monoclinic Rb$_2$TeBr$_2$Cl$_2$I$_2$ [C2/m] by PBEsol -> isotropic aggregate V$_P$ 2.040 km s⁻¹, polycrystalline shear wave velocity 1.088 km s⁻¹, Θ$_D$ (elastic) 109.9 K
Ga4AlN3P2 [C2] by PBEsol -> isotropic aggregate V$_P$ 6.974 km s⁻¹, polycrystalline shear wave velocity 3.946 km s⁻¹, Θ$_D$ (elastic) 538.8 K
monoclinic In$_{10}$AlGaP$_{12}$ [Cm] by PET-OMat-S (machine-learned potential) -> isotropic aggregate V$_P$ 4.897 km s⁻¹, polycrystalline shear wave velocity 2.744 km s⁻¹, Θ$_D$ (elastic) 309.2 K
monoclinic TaTiNi$_{10}$ [C2/m] by PBEsol -> isotropic aggregate V$_P$ 5.963 km s⁻¹, polycrystalline shear wave velocity 3.109 km s⁻¹, Θ$_D$ (elastic) 463.0 K
cubic PtZnIn [F$\bar{4}$3m] by PET-OMAD-S (machine-learned potential) -> isotropic aggregate V$_P$ 3.436 km s⁻¹, polycrystalline shear wave velocity 1.294 km s⁻¹, Θ$_D$ (elastic) 162.7 K
orthorhombic ordered MoAs$_{0.5}$P$_{0.5}$ [Pmc2$_1$] by PBEsol -> isotropic aggregate V$_P$ 6.459 km s⁻¹, polycrystalline shear wave velocity 3.574 km s⁻¹, Θ$_D$ (elastic) 480.4 K
orthorhombic HfTiNiSi$_2$ [Pmc2$_1$] by PBEsol -> isotropic aggregate V$_P$ 6.267 km s⁻¹, polycrystalline shear wave velocity 3.620 km s⁻¹, Θ$_D$ (elastic) 491.2 K
Fe4Co4PtNi [Amm2] by PBEsol -> isotropic aggregate V$_P$ 5.530 km s⁻¹, polycrystalline shear wave velocity 2.888 km s⁻¹, Θ$_D$ (elastic) 429.1 K
rhombohedral Cr$_3$Fe [R$\bar{3}$m] by r²SCAN -> isotropic aggregate V$_P$ 7.108 km s⁻¹, polycrystalline shear wave velocity 3.901 km s⁻¹, Θ$_D$ (elastic) 575.8 K
monoclinic Sn$_4$Ge$_6$SiC [Cm] by PBEsol -> isotropic aggregate V$_P$ 4.508 km s⁻¹, polycrystalline shear wave velocity 2.559 km s⁻¹, Θ$_D$ (elastic) 294.5 K
monoclinic ordered CdSiAs$_{1.5}$P$_{0.5}$ [C2] by PBEsol -> isotropic aggregate V$_P$ 4.892 km s⁻¹, polycrystalline shear wave velocity 2.652 km s⁻¹, Θ$_D$ (elastic) 310.1 K
Ba3SiO5 [P-43m] by SevenNet-0+D3(BJ) (machine-learned potential) -> isotropic aggregate V$_P$ 4.771 km s⁻¹, polycrystalline shear wave velocity 2.429 km s⁻¹, Θ$_D$ (elastic) 305.7 K
orthorhombic Mg$_2$HgHf$_3$Ti$_3$Ag$_3$ [Cmm2] by r²SCAN -> isotropic aggregate V$_P$ 4.178 km s⁻¹, polycrystalline shear wave velocity 2.279 km s⁻¹, Θ$_D$ (elastic) 282.8 K
orthorhombic LaCu$_2$Au [Cmcm] by PBEsol -> isotropic aggregate V$_P$ 3.467 km s⁻¹, polycrystalline shear wave velocity 1.583 km s⁻¹, Θ$_D$ (elastic) 197.4 K
cubic Sr$_4$O$_3$ [P$\bar{4}$3m] by N12 -> isotropic aggregate V$_P$ 4.155 km s⁻¹, polycrystalline shear wave velocity 1.968 km s⁻¹, Θ$_D$ (elastic) 222.9 K
cubic Ca$_2$RuH$_6$ [Fm$\bar{3}$m] by r²SCAN -> isotropic aggregate V$_P$ 6.030 km s⁻¹, polycrystalline shear wave velocity 3.668 km s⁻¹, Θ$_D$ (elastic) 553.9 K